DFT results

With HSE06, we obtain for ScHfCuZn [#99] a calculated band gap of 0.00 eV.